Simulation summary

When the NaInF4(11-20) surface (space group R-3m) (5.8 Å slab) is calculated with LDA, the calculated minimum vertical band gap is 4.303 eV.

When the Fe2CoNi2(110) surface (space group I4/mmm) (3.5 Å slab) is calculated with PBEsol, the density of states N(E) averaged over approximately E_F ± 0.2 eV is 1.312 states/eV per atom, the DOS spin polarization near E_F is -69.18 % and the highest spin moment of any atom is 2.834 μ_B.